Computed values

compound	system	functional	remark	O 1s XPS binding energy shift (initial-state approximation) referenced to the mean of all O sites in the defect-free film [eV]	initial-state O 1s core-level binding energy shift relative to the same atom in the defect-free structure [eV]
low-density non-crystalline InGaZnO₄ (mass density 4.75 g/cm³)	O atom (neighbours Zn at 1.94 Å (which has 4 O), In at 2.05 Å (4 O), In at 2.14 Å (5 O); 2.69 Å from the defect) at an O vacancy holding one H (charge +1; as H on metal; the missing O was bonded to 3 In; nearest metals In at 2.0 Å, In at 2.2 Å, In at 2.3 Å, Ga at 3.2 Å and Zn at 3.6 Å)	r2SCAN	not checked against measurements; a learned potential made the glass; without the cell's charged background, about 0.2 eV higher per unit of positive charge; with the core hole its sign may differ	0.18	0.51